* TiMoAl$_{6}$ intermetallic in P4/mmm: r²SCAN E$_{form}$ -0.40 eV per atom
* V$_{4}$MoMn intermetallic in P4/mmm: r²SCAN E$_{form}$ -0.10 eV per atom
* Sc$_{2}$MoAl$_{3}$ intermetallic in R$\bar{3}$m: r²SCAN E$_{form}$ -0.46 eV per atom
* titanium vanadium carbide Ti$_{3}$VC$_{4}$ in R$\bar{3}$m: r²SCAN E$_{form}$ -0.88 eV per atom
* Ta$_{2}$AlC MAX phase in P6$_{3}$/mmc: r²SCAN E$_{form}$ -0.59 eV per atom
* Zn$_{2}$TeSe in R3m: r2SCAN+rVV10 E$_{form}$ -0.65 eV per atom
* barium zinc sulfide BaZnS$_{2}$ in Pnma: r²SCAN E$_{form}$ -1.69 eV per atom
* NaLa$_{2}$(CO$_{3}$)$_{3}$F in P$\bar{6}$m2: r²SCAN E$_{form}$ -2.55 eV per atom
* Ti3ZnN in Cmcm: r²SCAN E$_{form}$ -1.00 eV per atom
* bismuth copper oxytelluride (BiCuOTe) in P4/nmm: r2SCAN+rVV10 E$_{form}$ -0.64 eV per atom
* Y4AlN3 in P63/mmc: r²SCAN E$_{form}$ -1.51 eV per atom
* Zr$_{4}$MoZn$_{3}$ intermetallic in P4/mmm: r²SCAN E$_{form}$ -0.26 eV per atom
* niobium tin carbide MAX phase in P6$_{3}$/mmc: r²SCAN E$_{form}$ -0.49 eV per atom
* barium zinc oxysulfide (BaZnOS) in Cmcm: r²SCAN E$_{form}$ -2.05 eV per atom
* hafnium tantalum boride HfTaB$_{2}$ in Amm2: r²SCAN E$_{form}$ -0.83 eV per atom
* K3AlO3 in C2/m: r²SCAN E$_{form}$ -2.17 eV per atom
* Ti$_{5}$Al$_{2}$C$_{3}$ MAX phase: r²SCAN E$_{form}$ -0.85 eV per atom
* Hf2ZnN in Cmcm: r²SCAN E$_{form}$ -1.09 eV per atom
* nickel boride NiB$_{4}$ in R$\bar{3}$m: r²SCAN E$_{form}$ -0.03 eV per atom
* MgCdO2 in R-3m: r²SCAN E$_{form}$ -2.06 eV per atom
* Zr$_{2}$InN MAX phase: r²SCAN E$_{form}$ -1.22 eV per atom
* Y$_{6}$C$_{3}$Se$_{2}$ in C2/m: r²SCAN E$_{form}$ -1.14 eV per atom
* Ca$_{3}$Hg$_{2}$ intermetallic in P4/mbm: r²SCAN E$_{form}$ -0.51 eV per atom [measured: formation enthalpy = -239 kJ/mol (298 K, Knudsen effusion mass spectrometry)]
* silicon monoselenide (SiSe) in Pnma: r2SCAN+rVV10 E$_{form}$ 0.03 eV per atom
* yttrium cobalt selenide Y$_{4}$CoSe$_{3}$ in P2/c: r²SCAN E$_{form}$ -1.55 eV per atom
* CaMg5Zn2 in Immm: r²SCAN E$_{form}$ -0.11 eV per atom
* calcium silver silicide CaAgSi$_{2}$ in Cmcm: r²SCAN E$_{form}$ -0.35 eV per atom
* ZrFe6Ga6 in Immm: r²SCAN E$_{form}$ -0.27 eV per atom
* Zr3InC2 in P63/mmc: r²SCAN E$_{form}$ -0.92 eV per atom
* Ti$_{5}$Si$_{2}$Sb$_{2}$ in Cmce: r2SCAN+rVV10 E$_{form}$ -0.75 eV per atom
* NaCl-type barium oxide: r²SCAN E$_{form}$ -2.76 eV per atom [measured: formation enthalpy = -553.5 kJ/mol (NaCl type, 298 K)]
* Zn$_{5}$Se$_{4}$S in R3m: r²SCAN E$_{form}$ -0.87 eV per atom